Simulation summary

Task: estimate the r2SCAN+rVV10 result for monoclinic K2MgPa2Se6 [#12].
Answer: electrons per atom (filled shells, K 3p) 6.0, band centre from the valence band top (filled shells, K 3p) -14.63 eV, electrons per atom (filled shells, Pa 6d) 2.4, electrons per atom (filled shells, Pa 5f) 1.8, band centre from the valence band top (filled shells, Pa 5f) -1.00 eV and electrons per atom (filled shells, Se 4p) 4.7